First-principles data

RPBE predicts that BaAgFeAs2 in F222 (remark: doubtful: it includes the strain energy of another functional's geometry) has a formation energy of -0.48 eV per atom.

MACE-MPA-0 (machine-learned potential) predicts that PtFe2 in C2/m has a formation energy of -0.08 eV per atom.

DFT-PBEsol gives Ti2Sn3O10 in Cmmm (remark: doubtful: it includes the strain energy of another functional's geometry) a formation energy of -2.12 eV per atom.

DFT-PBE gives Sr2Hg4TlIn in R-3m a formation energy of -0.39 eV per atom.

DFT-PBEsol gives Pb2HfSnO6 in P4/mmm a formation energy of -1.99 eV per atom.

PET-MAD-S 1.6 (machine-learned potential) gives MoSSe in P3m1 (remark: doubtful: it includes the strain energy of another functional's geometry) a formation energy of -0.85 eV per atom.

DFT-PBEsol gives Cs2PbCdCl6 in P4/mmm a formation energy of -1.52 eV per atom.

PET-OMat-S (machine-learned potential) predicts that TiMoN2 in P-6 has a formation energy of -0.93 eV per atom.

DFT (LDA) gives Sr2InPO6 in Fm-3m a formation energy of -2.74 eV per atom.

PBE+D3(BJ) gives Sn3S5Se in P3m1 a formation energy of -0.51 eV per atom.

r2SCAN+rVV10 predicts that SnPbSeTe in Pm has a formation energy of -0.45 eV per atom.

rev-vdW-DF2 gives Ge2SbAlTe5 in P3m1 (P3m1 ordering, 30% unlike pairs) a formation energy of -0.17 eV per atom.